Computed values

PBEsol predicts that the brookite TiO2 (010) surface [Pbca, orthorhombic] (13.9 Å thick film) has an ionisation energy of 7.76 eV. Measurements on TiO2 (phase not stated) find an ionisation energy of 7.3 eV.

PBE predicts that the monoclinic SnGe2Te3 (010) surface [Cm, monoclinic] (4.2 Å thick film) has an EA of 3.90 eV.